Computed values

(0001)-oriented 4H-SiC in which every outermost silicon atom carries one fluorine atom, etch step (*C)3SiF + H(g) → (*C)2SiHF + *C• (H• breaking the Si-C back bond, from the Si side), in-plane cell area of 0.98 nm² / transition-state theory on HSE06-D3(BJ)//r2SCAN+rVV10 with a ωB97M-V cluster correction (remark: r2SCAN+rVV10 missed its lab check on barriers; a higher saddle may lie on the way; a lower path may exist; on the hexagonally stacked one of this polytype's two terraces; semilocal DFT tends to lower or remove radicals' barriers) / log10 of the forward rate per vacant site (s⁻¹) from the gas at a reactant partial pressure of 1 Torr and 25 °C: -16.9 / log10 of the forward rate per vacant site (s⁻¹) from the gas at a reactant partial pressure of 1 Torr and 250 °C: -7.6 / log10 of the forward rate per vacant site (s⁻¹) from the gas at a reactant partial pressure of 1 Torr and 600 °C: -2.6
H-Si(100) surface (2×1, 1 H on each dimer atom), etch step (*Si)2(*SiH)SiH + HCl(g) → (*Si)2SiHCl + *SiH2 (HCl breaking the Si-Si dimer bond; biaxially strained by -2%), in-plane cell area of 1.14 nm² / transition-state theory on r2SCAN+rVV10 (remark: this method missed its lab check on barriers) / log10 of the forward rate per vacant site (s⁻¹) from the gas at a reactant partial pressure of 1 Torr and 25 °C: -16.9 / log10 of the forward rate per vacant site (s⁻¹) from the gas at a reactant partial pressure of 1 Torr and 250 °C: -8.3 / log10 of the forward rate per vacant site (s⁻¹) from the gas at a reactant partial pressure of 1 Torr and 600 °C: -3.5 / log10 of the rate constant in s⁻¹ for reaction from the adsorbed state at 25 °C: -10.3
β-Si3N4(0001) bearing 6.0 NH2 groups and 6.0 NH groups per nm², reaction N-ZrCl3* + NH3 → N-ZrCl2(NH2)* + HCl (co-reactant's ligand exchange; following N-H* + ZrCl4 → N-ZrCl3* + HCl; the grafted Zr is bonded to one N and three NH2 of the surface), surface supercell of 1.50 nm² / transition-state theory on r2SCAN+rVV10 (remark: this method missed its lab check on barriers; the products lie above the transition state; the saddle may be that of another motion) / log10 of the rate in s⁻¹ per unoccupied site for gas-phase reactant at 1 Torr crossing the barrier at 100 °C: -8.0 / log10 of the rate in s⁻¹ per unoccupied site for gas-phase reactant at 1 Torr crossing the barrier at 200 °C: -5.6 / log10 of the rate in s⁻¹ per unoccupied site for gas-phase reactant at 1 Torr crossing the barrier at 300 °C: -3.9 / log10 of the rate in s⁻¹ per unoccupied site for gas-phase reactant at 1 Torr crossing the barrier at 400 °C: -2.7 / log10 of the rate constant in s⁻¹ from the adsorbed state at 100 °C: -4.5 / log10 of the rate constant in s⁻¹ from the adsorbed state at 200 °C: -0.9
α-cristobalite SiO2(101) with 4.9 single silanols per nm², etch step (*O)3Si(OH) + HCl(g) → (*O)2SiCl(OH) + *OH (HCl breaking the Si-O back bond), 1.63 nm² cell / transition-state theory on ωB97M-V//r2SCAN+rVV10 (remark: r2SCAN+rVV10 missed its lab check on barriers) / base-10 logarithm of the forward rate per unoccupied site in s⁻¹, from the gas at 1 Torr, 25 °C: -16.6 / base-10 logarithm of the forward rate per unoccupied site in s⁻¹, from the gas at 1 Torr, 250 °C: -8.7 / base-10 logarithm of the forward rate per unoccupied site in s⁻¹, from the gas at 1 Torr, 600 °C: -4.5 / log10 of the rate constant (s⁻¹) from the adsorbed state at 25 °C: -11.3 / log10 of the rate constant (s⁻¹) from the adsorbed state at 250 °C: -1.3 / log10 of the rate constant (s⁻¹) from the adsorbed state at 600 °C: 4.0